PET-OMat-S (machine-learned potential) predicts that Cd₅ZnS₄Se₂ (Pmm2) has a G_H of 18.64 GPa, a VRH-averaged elastic modulus E of 49.91 GPa, a Poisson's ratio (Hill) of 0.339, a longitudinal wave speed c_L in a polycrystal of 3.987 km s⁻¹, a transverse acoustic velocity v_T in polycrystalline form of 1.968 km s⁻¹ and a Θ_D (elastic) of 221.2 K.

HSEsol predicts that a neutral oxygen interstitial defect in ordered Hf₂Se₀.₅S₀.₅ (P6̄m2) (supercell of 24 atoms) has a density of states within about 0.4 eV of the Fermi energy of 0.350 states/eV per atom.